DFT results

crystal, system, method, remark, result
Ru(10-10) + 1.1 Br/nm² (adsorbed on the bare surface), "reaction Br(g) → Br(surface), cell area 0.92 nm²", r²SCAN+rVV10, this method missed its lab check; r2SCAN+rVV10's magnetism here may be an artefact, "cumulative average reaction energy up to this coverage, starting from zero -3.86 eV"
hydroxylated m-ZrO2(001) (7.5 bridging OH nm⁻²) after exchange of 7.5 OH nm⁻² for F, "reaction OH(surface) + HF(g) → F(surface) + H2O(g), cell area 1.07 nm²", RPBE//r²SCAN+rVV10, not checked against measurements, "cumulative average reaction energy up to this coverage, starting from zero -0.52 eV; incremental reaction energy, averaged from 5.6 per nm² up to this coverage -0.47 eV"